Task: estimate the r²SCAN result for RhGe on AlSb(110).
Answer: interface energy 0.466 J/m2

Task: estimate the r2SCAN+rVV10 result for cubic PbTiO3(110)/Ge(110), coincidence cell 2.
Answer: work of separation per unit area 1.50 J/m2, shortest interfacial contact distance 1.88 angstrom and interfacial dipole -1.36 eV

Task: estimate the r2SCAN+rVV10 with HSE06 band edges result for the MgCu2(111)/hexagonal CdSe(10-10) interface (remark: this method failed a lab check: a barrier's change between two metals on one substrate).
Answer: φBn -0.000658 eV and φBp 1.46 eV

Q: What does r2SCAN+rVV10 with HSE06 band edges give for Cc Cu2SiS3(010) on P42/nmc HfO2(100)?
A: The valence band offset of Cu2SiS3 with respect to HfO2 is 3.44 eV and the conduction band offset of Cu2SiS3 with respect to HfO2 is -0.354 eV.

Task: estimate the TASK result for Ba2MgO3 (P-3m1).
Answer: computed difference between the minimum direct gap and the fundamental gap with the TASK functional 0.18 eV

Q: What does HSE06+SOC give for the Ga0.0625In0.9375P/Al0.3125In0.6875As interface (substrate: InP(001))?
A: The conduction band offset of Al0.3125In0.6875As with respect to Ga0.0625In0.9375P is -0.0381 eV, the valence band offset of Ga0.0625In0.9375P with respect to Al0.3125In0.6875As is -0.324 eV, the computed bandgap of Ga0.0625In0.9375P is 1.36 eV and the computed bandgap of Al0.3125In0.6875As is 1.00 eV.

Task: estimate the r2SCAN+rVV10 result for Cu(001) on TiO2(001) (anatase structure) (remark: this method failed a lab check: a work of adhesion's change between two substrates).
Answer: interface separation energy 1.16 J/m2, work of adhesion (capped at twice the metal surface energy) 1.16 J/m2 and contact angle 115 deg

Task: estimate the r2SCAN+rVV10 result for BaO(100)/PtS(110).
Answer: work of separation per unit area 0.868 J/m2, shortest interfacial contact distance 1.99 angstrom and interfacial dipole -2.70 eV

Task: estimate the r2SCAN+rVV10 with HSE06 band edges result for Cmcm TaB(010) on P-3m1 Ge2Sb2Te5(0001) (remark: this method failed a lab check: a barrier's change between two metals on one substrate).
Answer: φBn 0.106 eV and φBp 0.227 eV

Task: estimate the r²SCAN result for Y2CuAl3 (R-3m).
Answer: volume 19.3 Å³ per atom

Q: What does r2SCAN with HSE06 band edges give for the ScV/a-Al2O3 interface (remark: a learned potential made the glass; doubtful)?
A: The φBp is 4.99 eV.

Task: estimate the r2SCAN+rVV10 result for CaO2H2(0001)/LiCl(100).
Answer: work of separation per unit area 0.231 J/m2, shortest interfacial contact distance 2.36 angstrom and interfacial dipole -0.384 eV

Task: estimate the r2SCAN+rVV10 with HSE06 band edges result for the RbLaO2(0001)/CaWO4(112) interface.
Answer: valence band offset of RbLaO2 with respect to CaWO4 4.45 eV and conduction band offset of RbLaO2 with respect to CaWO4 3.61 eV

Task: estimate the r2SCAN+rVV10 result for the Ni(111)–ε-TaN-type TaN(10−11) interface.
Answer: interface separation energy 3.62 J/m2, work of adhesion (capped at twice the metal surface energy) 3.62 J/m2, contact angle 62.4 deg and interfacial separation 1.49 angstrom

Task: estimate the r2SCAN+rVV10 with HSE06 band edges result for the NdGa2(0001)/SiO2(110) [I-42d] interface (remark: this method failed a lab check: a barrier's change between two metals on one substrate; 4f levels left out).
Answer: φBn 2.62 eV and φBp 5.21 eV

Task: estimate the r2SCAN+rVV10 result for ZrIr3(111)/Mg2Sn(111) (remark: this method failed a lab check: work of separation).
Answer: work of separation per unit area 2.25 J/m2

Q: What does r2SCAN+rVV10 with HSE06 band edges give for the Ni(111)–LiYF4(112) interface?
A: The φBn is 4.10 eV.

Task: estimate the r2SCAN+rVV10 with HSE06 band edges result for P63/mmc LiO(0001) on P42/mnm TiO2(101).
Answer: valence band offset of LiO with respect to TiO2 1.86 eV and conduction band offset of LiO with respect to TiO2 2.85 eV

Task: estimate the r2SCAN+rVV10 with HSE06 band edges result for the PrOI(001)/hexagonal Si3N4(10-10) interface (remark: 4f levels left out).
Answer: valence band offset of PrOI with respect to Si3N4 -0.629 eV and conduction band offset of PrOI with respect to Si3N4 -2.10 eV

Q: What does r2SCAN+rVV10 give for the Pd(100)/monolayer ZrNCl contact?
A: The unrelaxed W_sep is 0.583 J/m2, the interfacial spacing is 2.56 angstrom, the contact work function is 5.18 eV and the vacuum level (VL) shift due to the added sheet is -0.465 eV.

Q: What does r2SCAN+rVV10 with HSE06 band edges give for the NaBiO3(0001)/CdTe(111)A interface, coincidence cell 2?
A: The valence band offset of NaBiO3 with respect to CdTe is -3.13 eV and the conduction band offset of NaBiO3 with respect to CdTe is -1.78 eV.

Q: What does r2SCAN+rVV10 with HSE06 band edges give for the BP(100)/LaOF(001) interface, coincidence cell 2?
A: The valence band offset of BP with respect to LaOF is 3.50 eV and the conduction band offset of BP with respect to LaOF is -0.943 eV.

Task: estimate the HSE06+SOC result for the Mg0.6875Zn0.3125Se/Mg0.875Zn0.125Se interface (substrate: InP(001)).
Answer: conduction band offset of Mg0.875Zn0.125Se with respect to Mg0.6875Zn0.3125Se 0.103 eV, valence band offset of Mg0.6875Zn0.3125Se with respect to Mg0.875Zn0.125Se 0.198 eV, computed bandgap of Mg0.6875Zn0.3125Se 2.99 eV and computed bandgap of Mg0.875Zn0.125Se 3.30 eV

Q: What does r2SCAN with HSE06 band edges give for Sc3Si5 on InGaP2(110) (remark: this method failed a lab check: a barrier's change between two contacts on one III–V crystal; this method failed a lab check: a barrier's change between two nitrides or other such compounds on Si or Ge)?
A: The φBn is 0.765 eV and the φBp is 0.969 eV.